| Compound | Space group | Method | Theoretical bandgap [eV] |
|---|---|---|---|
| scheelite-type HfGeO$_4$ | - | HSE | 6.18 |
| KLi$_2$SeCl | I4mm, #107 | vdW-DF2 | 2.44 |